DFT results

Q: What does ωB97X-D3(BJ) give for the gas-phase protolysis SiCl4 + H2O2 → SiCl3OOH + HCl?
A: The entropy of reaction at 298 K and 1 bar is 4.0 J/(mol K) and the zero-point energy correction to the reaction enthalpy is -9.1 kJ mol⁻¹.